Simulation summary

According to r2SCAN, Ge7 S1 Te6 [R-3m, rhombohedral] has a lowest zone-center optical phonon frequency (negative if imaginary) of -136.7 cm^-1.
According to PBEsol, Si1 Sn1 [Cm, monoclinic] (external pressure of 1.5 GPa) has a lowest zone-center optical phonon frequency (negative if imaginary) of 34.96 cm^-1.
According to PBEsol, Co2 Mo1 W1 [Cmmm, orthorhombic] has a lowest zone-center optical phonon frequency (negative if imaginary) of 70.42 cm^-1, a total EPC strength λ of 0.268 and an electron mean free path at room temperature of 11.57 nm.
At the MACE-MPA-0 (machine-learned potential) level, Cl1 H2 Lu1 Se2 [P2₁/m, monoclinic] shows a lowest zone-center optical phonon frequency (negative if imaginary) of 39.50 cm^-1.
At the EAM (force field) level, Pd1 Ta1 [P4/nmm, tetragonal] (+1.5% (001) biaxial strain) shows a lowest zone-center optical phonon frequency (negative if imaginary) of 114.3 cm^-1.
At the HSE06 level, YB6 [Pm-3m] shows a lowest zone-center optical phonon frequency (negative if imaginary) of 122.3 cm^-1.
At the HSE06 level, ZrTiMo2Si2 [P4mm] shows a lowest zone-center optical phonon frequency (negative if imaginary) of 133.6 cm^-1.
According to PBEsol, F6 Na2 Sn1 [P-31m, trigonal] (at the lattice parameters of Na₂TiF₆) has a lowest zone-center optical phonon frequency (negative if imaginary) of 50.23 cm^-1, a relative permittivity ε_r (electronic contribution, averaged over directions) of 2.075, a n_∞ (orientational average) of 1.441 and a birefringence Δn (n_e − n_o) of -0.001.
According to PET-OMAD-S (machine-learned potential), In4P2AsSb [P3m1] (-3% biaxial strain in the (0001) plane) has a lowest zone-center optical phonon frequency (negative if imaginary) of 28.48 cm^-1.
At the PBEsol level, Te1 Zn1 (+1.6% [111] uniaxial strain, lateral dimensions fixed) shows a lowest zone-center optical phonon frequency (negative if imaginary) of 174.6 cm^-1.
At the PET-MAD-S 1.6 (machine-learned potential) level, C6 Ge1 Sn1 [P3m1, trigonal] shows a lowest zone-center optical phonon frequency (negative if imaginary) of 104.3 cm^-1.
At the Stillinger-Weber (force field) level, Cd4Hg2Se4TeS [Cm] shows a lowest zone-center optical phonon frequency (negative if imaginary) of 47.79 cm^-1.
According to r2SCAN, Ag1 Cu1 Ge1 Te4 Zn1 [I-4, tetragonal] (-0.75% (001) biaxial strain) has a lowest zone-center optical phonon frequency (negative if imaginary) of 41.26 cm^-1.
According to r2SCAN, Cd2 Ge1 Se4 [I-4, tetragonal] has a lowest zone-center optical phonon frequency (negative if imaginary) of 53.57 cm^-1.
According to PBEsol, Bi1 Cu1 O8 W2 [P1, triclinic] has a lowest zone-center optical phonon frequency (negative if imaginary) of 23.41 cm^-1, a relative permittivity ε_r (electronic contribution, averaged over directions) of 6.679 and a n_∞ (orientational average) of 2.584.
At the HSE06 level, Mg3Cd [Fm-3m] shows a lowest zone-center optical phonon frequency (negative if imaginary) of 111.2 cm^-1.
According to MACE-MPA-0 (machine-learned potential), Cl3 Cr1 [R-3c, rhombohedral] (at the lattice parameters of MoCl₃) has a lowest zone-center optical phonon frequency (negative if imaginary) of 80.41 cm^-1.
According to PBEsol, ZrGeO4 [Cmmm] (+3% biaxial strain in the (001) plane) has a lowest zone-center optical phonon frequency (negative if imaginary) of 154.0 cm^-1, a relative permittivity ε_r (electronic contribution, averaged over directions) of 5.028 and a n_∞ (orientational average) of 2.242.
According to PBEsol, Al1 Ni6 Zr1 [P4/mmm, tetragonal] (external pressure of 8 GPa) has a lowest zone-center optical phonon frequency (negative if imaginary) of 153.1 cm^-1.
At the GFN1-xTB (tight binding) level, As1 Ga1 In1 P1 [P-4m2, tetragonal] (+0.75% [001] uniaxial strain) shows a lowest zone-center optical phonon frequency (negative if imaginary) of 32.19 cm^-1.
According to MACE-MPA-0 (machine-learned potential), Mg1 O1 Sc2 Zr1 [P4/mmm, tetragonal] has a lowest zone-center optical phonon frequency (negative if imaginary) of 150.8 cm^-1.
At the PET-OMat-S (machine-learned potential) level, Bi1 Sb1 Sn1 Zn1 [R3m, rhombohedral] (remark: metallic, and in good metals electrons carry most of the heat; the lattice part leaves out scattering by electrons, so may be too high) shows a lowest zone-center optical phonon frequency (negative if imaginary) of 24.43 cm^-1, a lattice thermal conductivity (κ_xx + κ_yy + κ_zz)/3 at room temperature of 4.370 W/m·K, an in-plane (⊥ c) lattice thermal conductivity at room temperature of 4.835 W/m·K, a lattice contribution to the c-axis thermal conductivity at room temperature of 3.440 W/m·K and a lattice thermal conductivity (κ_xx + κ_yy + κ_zz)/3 at room temperature with one isotope per element of 4.407 W/m·K.
According to PBEsol, CsIrSe2 [R-3m] has a lowest zone-center optical phonon frequency (negative if imaginary) of 59.87 cm^-1.
At the rVV10 level, Cl1 O1 Yb1 [R-3m, rhombohedral] (external pressure of 6 GPa) shows a lowest zone-center optical phonon frequency (negative if imaginary) of 78.58 cm^-1.